Compound; Symmetry; Case; Functional; Result
C2H6ClN5; P212121, orthorhombic; -; r²SCAN + SOC; "spin splitting of the valence band 0.00 meV; spin splitting ΔCB 0.00 meV"
NaCuIn2Te4; I-4, tetragonal; -; r²SCAN+rVV10; "normalized first moment of the occupied Te 5s projected density of states about the VBM -10.96 eV; tellurium 5p occupation number per atom 4.6; normalized first moment of the occupied Te 5p projected density of states about the VBM -2.35 eV"
CaV(AsO4)2; C2/m, monoclinic; -; r²SCAN+U; "modulus of rigidity 48.6 GPa; E 118 GPa; Poisson's ratio ν 0.22; density ρ 3.99 g/cm3; B 60.5 GPa; universal elastic anisotropy (AU) 1.1"
Co3CrO8; C2/m; -; r²SCAN+U+rVV10 shifted to the HSE06 gap; "refractive index at 589 nm for light polarized at 17° to a 2.48; refractive index at 589 nm at 49° to the c axis 3.22; refractive index along the b axis at 589 nm 3.34"
Pd9BiSb2; P4/mmm, tetragonal; 121Sb Mössbauer spectrum; DFT-r2SCAN; "Sb isomer shift δ (vs. InSb) 0.66 mm/s; eQV_zz(Sb) 0.22 mm/s"
MgV6O15; P1, triclinic; -; r²SCAN+U; magnetization M 0.0 Bohr magnetons per atom
La2PtCuSi4; Amm2; -; DFT-r2SCAN; "DOS at EF with SOC 0.24 per eV per atom; cohesive energy with SOC 5.29 eV atom⁻¹"
Cs2CaMnF6; Fm-3m, cubic; -; r²SCAN+U; electron band mass 0.47 m₀
Ba3Mg2Au4Ga2; P-3m1, trigonal; -; DFT-r2SCAN; density of states at the Fermi level 0.60 per eV per atom
NbCoIrGa; F-43m, cubic; -; DFT-r2SCAN; "nearest-neighbour Co–Ga distance 2.65 Å; nearest-neighbour Nb–Co distance 2.65 Å; nearest-neighbour Nb–Ir distance 2.65 Å"
ScVB3; Cmcm, orthorhombic; -; DFT-r2SCAN; "Re εr at 633 nm wavelength 5.5; imaginary part of the dielectric function at 633 nm 19"
Rb2NaZn2H5C4O14; P21/c, monoclinic; -; r²SCAN+rVV10 shifted to the HSE06 gap; "long-wavelength index of refraction 1.59; high-frequency dielectric constant ε∞ 2.54; refractive index at 589 nm 1.61; static electronic birefringence 0.118; refractive-index anisotropy at 589 nm 0.123; constringence 70"
La2Mg3Ru2; C2/m, monoclinic; -; DFT-r2SCAN; computed band gap Eg 0.0 eV
MnPt12Sn3; P4/mmm, tetragonal; -; DFT-r2SCAN; "logarithmic volume derivative of the magnetic moment 0.42; B 222 GPa"
Ba2ZrGeO6; Fm-3m; -; r²SCAN + SOC; "valence-band spin-orbit splitting ΔSO 0.018 eV; spin splitting of the valence band 0.00 meV; spin-splitting parameter α of the valence band 0.00 eV Å; spin splitting ΔCB 0.00 meV; spin-splitting coefficient α for conduction electrons 0.00 eV Å"
Ba2Ag6AuZn; C2/m, monoclinic; -; DFT-r2SCAN; "L* 84; a* 0.00; colour coordinate b* 6; CIE 1976 a,b chroma 6"